ZnGa5Al4 [I4]
functional: r²SCAN
ω_p: 7.07 eV
rms electron group velocity at E_F: 9.69 ×10⁵ m/s
λ × ρ_0: 10.2 ×10⁻¹⁶ Ω m²
ħω_p,min: 6.91 eV
maximum Drude plasma frequency: 7.38 eV
ρλ product along the best axis: 9.42 ×10⁻¹⁶ Ω m²

AlCoCu2Sr2O7 [#46]
functional: HSE
calculated minimum direct band gap: 3.31 eV

ScFeBa2O5 [#11]
functional: HSE
calculated E_g: 4.02 eV

Ga3Pt5 [#55]
functional: r²SCAN
bare conduction-electron plasma energy E_p: 3.87 eV
lowest unscreened intraband plasma energy over electric-field directions: 3.27 eV
lowest plasmon frequency: 18.10 eV
−ε′/ε″ (633 nm): 0.20
total solar absorptance of an opaque surface: 41 %
fraction of daylight transmitted by a 10-nm-thick film: 20 %